aqueous cleavage of the Si-H bond of Si(NH2)3-H (a cluster model of hydrogen-rich nitride or polysilazane) by OH⁻, associative attack at 1 molar etchant, with 3 more water molecules included explicitly by PBE0-D3(BJ)/SMD//B3LYP-D4 (remark: this method missed its lab check) => ΔG of the product complex vs. separated reactants (25 °C) -69.3 kJ/mol